Calculated properties

Task: estimate the PBEsol result for Al$_3$CoRh$_2$ (P$\bar{3}$m1, no. 164).
Answer: (ρλ)_ab 17.00 10⁻¹⁶ Ω m², c-axis resistivity scaling figure of merit (ρ$_{0λ}$) 17.08 10⁻¹⁶ Ω m², ν$_H$ 0.277, longitudinal wave speed c$_L$ in a polycrystal 6.766 km s⁻¹, v$_t$ (polycrystal) 3.761 km s⁻¹ and θ$_D$ from elastic constants 536.3 K

Q: What does r2SCAN give for AlRh$_2$W (I4/mmm, no. 139)?
A: The (ρλ)_ab is 8.155 10⁻¹⁶ Ω m² and the c-axis resistivity scaling figure of merit (ρ$_{0λ}$) is 10.92 10⁻¹⁶ Ω m².

Task: estimate the r2SCAN result for Pt2CdZn (P4/mmm).
Answer: (ρλ)_ab 12.62 10⁻¹⁶ Ω m² and c-axis resistivity scaling figure of merit (ρ$_{0λ}$) 9.455 10⁻¹⁶ Ω m²

Q: What does r2SCAN give for NbPdGa (I4mm)?
A: The (ρλ)_ab is 11.80 10⁻¹⁶ Ω m² and the c-axis resistivity scaling figure of merit (ρ$_{0λ}$) is 23.92 10⁻¹⁶ Ω m².

Q: What does r2SCAN give for PtYP$_2$ (I$\bar{4}$m2, no. 119)?
A: The (ρλ)_ab is 18.12 10⁻¹⁶ Ω m² and the c-axis resistivity scaling figure of merit (ρ$_{0λ}$) is 14.24 10⁻¹⁶ Ω m².

Q: What does N12 give for TiTa2 (I4/mmm)?
A: The (ρλ)_ab is 4.163 10⁻¹⁶ Ω m² and the c-axis resistivity scaling figure of merit (ρ$_{0λ}$) is 5.539 10⁻¹⁶ Ω m².

Q: What does PBEsol give for TiCo2ZnGe2 (P-3m1)?
A: The (ρλ)_ab is 15.85 10⁻¹⁶ Ω m², the c-axis resistivity scaling figure of merit (ρ$_{0λ}$) is 11.65 10⁻¹⁶ Ω m², the ν$_H$ is 0.319, the longitudinal wave speed c$_L$ in a polycrystal is 5.540 km s⁻¹, the v$_t$ (polycrystal) is 2.854 km s⁻¹ and the θ$_D$ from elastic constants is 404.1 K.

Q: What does PBEsol give for Ca2PtRh3 (R-3m)?
A: The (ρλ)_ab is 11.84 10⁻¹⁶ Ω m², the c-axis resistivity scaling figure of merit (ρ$_{0λ}$) is 11.98 10⁻¹⁶ Ω m², the ν$_H$ is 0.303, the longitudinal wave speed c$_L$ in a polycrystal is 5.022 km s⁻¹, the v$_t$ (polycrystal) is 2.668 km s⁻¹ and the θ$_D$ from elastic constants is 342.1 K.

Task: estimate the PBEsol result for AlIn$_2$Ca$_3$ (P4/mmm, no. 123).
Answer: (ρλ)_ab 12.66 10⁻¹⁶ Ω m², c-axis resistivity scaling figure of merit (ρ$_{0λ}$) 13.15 10⁻¹⁶ Ω m² and ν$_H$ 0.260

Q: What does r2SCAN give for Li (Im-3m) (+2.4% uniaxial strain along [001], other dimensions held)?
A: The (ρλ)_ab is 9.803 10⁻¹⁶ Ω m², the c-axis resistivity scaling figure of merit (ρ$_{0λ}$) is 9.807 10⁻¹⁶ Ω m², the strain energy E$_s$ is 0.385 meV atom⁻¹ and the uniaxial normal stress (compression negative) is 0.272 GPa.

Q: What does PBEsol give for InCuLa (P6$_3$/mmc, no. 194)?
A: The (ρλ)_ab is 15.96 10⁻¹⁶ Ω m², the c-axis resistivity scaling figure of merit (ρ$_{0λ}$) is 7.386 10⁻¹⁶ Ω m², the ν$_H$ is 0.304, the longitudinal wave speed c$_L$ in a polycrystal is 3.472 km s⁻¹, the v$_t$ (polycrystal) is 1.844 km s⁻¹ and the θ$_D$ from elastic constants is 215.5 K.

Task: estimate the LDA result for TaCu (P-6m2) (on the lattice of TaAl).
Answer: (ρλ)_ab 11.14 10⁻¹⁶ Ω m² and c-axis resistivity scaling figure of merit (ρ$_{0λ}$) 10.62 10⁻¹⁶ Ω m²